Computed values

Task: estimate the PBEsol ΔSCF on r2SCAN+rVV10 geometries result for a surface Hf atom (bonded to 6 O, and to F of the adsorbate; 1.8 Å below the adsorbate-free surface's top heavy atom) beside intact adsorbed SF4 on hydroxylated monoclinic HfO2(-111) surface (2.3 terminal OH/nm², 2.3 bridging OH/nm²) (coverage = 0.76/nm2) (remark: its lab check passed, but had no case like this; partly dissociated, with a bond stretched by over 18%; its calibration, in a metal, may not carry over; at best metastable, as a reacted form is lower; less sure for a transition metal in a compound).
Answer: Hf 4f7/2 core ionization energy (relative to the vacuum level of the surface with no adsorbate, calibrated using one experimental peak) 21.14 eV